When ordered Mg0.25Zn0.75Te (I-42m, tetragonal) is calculated with r²SCAN+rVV10, the formation energy per atom is -0.6 eV per atom.